Simulation summary

formula  case  functional  remark  isotropic ⁶⁷Zn hyperfine coupling [MHz]  principal ⁶⁷Zn hyperfine value (smallest in size) [MHz]  principal ⁶⁷Zn hyperfine value (middle in size) [MHz]  principal ⁶⁷Zn hyperfine value (largest in size) [MHz]
amorphous InZnO_x (In/Zn = 1/1)  Zn atom (neighbours O at 1.93, 1.95 and 2.06 Å; H at 1.71 Å; nearest metal Zn at 2.82 Å; 1.71 Å from the defect) at an O vacancy holding two H (charge +1; as two H on metals; the missing O was bonded to 2 In and 1 Zn; nearest metals Zn at 1.8 Å, In at 2.1 Å, In at 2.2 Å, In at 3.2 Å and In at 3.4 Å)  r2SCAN  a learned potential made the glass; the structure isn't a minimum in HSE06; the isotropic part lacks core polarization; this form is never the stable one in HSE06  -2.2  -5.9  13.8  -14.7
amorphous GaZnO_x (Ga/Zn = 5/1)  Zn atom (neighbours O at 1.96, 1.96, 2.00 and 2.12 Å; H at 1.93 Å; nearest metal Ga at 2.83 Å; 1.93 Å from the defect) at interstitial H (charge 0; as H on metal; nearest metals Zn at 1.9 Å, Ga at 2.2 Å, Ga at 2.8 Å, Ga at 2.9 Å and Ga at 3.0 Å)  HSE06 on r²SCAN geometries  a learned potential made the glass; the isotropic part lacks core polarization; this form is never the stable one in HSE06  -32.0  -24.2  -32.8  -39.1
amorphous GaZnO_x (Ga/Zn = 1/5)  Zn atom (neighbours O at 1.91, 1.96 and 1.99 Å; nearest metal Zn at 2.83 Å; 1.89 Å from the defect) at an O vacancy (charge +1; the missing O was bonded to 1 Ga and 2 Zn; nearest metals Ga at 1.7 Å, Zn at 1.9 Å, Zn at 2.3 Å, Zn at 3.3 Å and Zn at 3.6 Å)  r2SCAN  not checked against measurements; a learned potential made the glass; the structure isn't a minimum in HSE06; the isotropic part lacks core polarization; this form is never the stable one in HSE06  58.4  51.5  54.5  69.3
amorphous InGaZnO4 (a-InGaZnO4)  Zn atom (neighbours O at 1.92, 2.07, 2.12 and 2.18 Å; H at 1.97 Å; nearest metal Ga at 3.19 Å; 1.97 Å from the defect) at interstitial H (charge 0; as H on metal; nearest metals Zn at 2.0 Å, Ga at 2.5 Å, Zn at 2.6 Å, Ga at 2.8 Å and Ga at 3.2 Å)  HSE06 on r²SCAN geometries  a learned potential made the glass; the structure isn't a minimum in HSE06; the isotropic part lacks core polarization; this form is never the stable one in HSE06  -8.4  -1.9  -10.8  -12.6
amorphous In-Ga-Zn oxide (In:Ga:Zn = 3:2:1)  Zn atom (neighbours O at 1.93, 1.96 and 2.05 Å; nearest metal Ga at 2.48 Å; 2.25 Å from the defect) at an O vacancy (charge +1; the missing O was bonded to 1 In, 1 Ga and 2 Zn; nearest metals Ga at 1.9 Å, Zn at 2.2 Å, Zn at 2.2 Å, In at 2.4 Å and In at 3.5 Å)  HSE06 on r²SCAN geometries  not checked against measurements; a learned potential made the glass; it may ionize in a larger cell; the isotropic part lacks core polarization; this form is never the stable one in HSE06  332  318  320  359
amorphous indium gallium zinc oxide with an atomic ratio of In:Ga:Zn = 1:3:6  Zn atom (neighbours O at 1.91, 2.04 and 2.08 Å; nearest metal Zn at 2.58 Å; 2.01 Å from the defect) with the most spin in its sphere at an O vacancy holding one H (charge 0; as H on metal; the missing O was bonded to 4 Zn; nearest metals Zn at 2.0 Å, Zn at 2.0 Å, Zn at 2.0 Å, Zn at 2.2 Å and Zn at 3.2 Å)  LAK on r²SCAN geometries  not checked against measurements; a learned potential made the glass; it may ionize in a larger cell; the isotropic part lacks core polarization; this form is never the stable one in HSE06  417  404  406  440
amorphous In-Ga-Zn oxide (In:Ga:Zn = 4:1:1)  Zn atom (neighbours O at 1.87, 1.91 and 1.93 Å; nearest metal In at 3.05 Å; 1.96 Å from the defect) at an O vacancy holding one H (charge 0; as H on metal; the missing O was bonded to 1 In and 2 Ga; nearest metals In at 1.9 Å, Zn at 2.0 Å, In at 2.4 Å, In at 2.5 Å and Ga at 3.4 Å)  r2SCAN  not checked against measurements; a learned potential made the glass; the structure isn't a minimum in HSE06; the isotropic part lacks core polarization; this form is never the stable one in HSE06  7.4  0.7  3.2  18.3
amorphous indium gallium zinc oxide with an atomic ratio of In:Ga:Zn = 2:1:3  Zn atom (neighbours O at 1.93, 1.95, 1.98 and 2.36 Å; H at 1.78 Å; nearest metal Zn at 2.69 Å; 1.78 Å from the defect) at interstitial H (charge 0; as H on metal; nearest metals Zn at 1.7 Å, Zn at 1.8 Å, Zn at 2.1 Å, Zn at 3.5 Å and Ga at 3.5 Å)  r2SCAN  a learned potential made the glass; the structure isn't a minimum in HSE06; the isotropic part lacks core polarization; this form is never the stable one in HSE06  -36.4  -26.8  -36.3  -46.0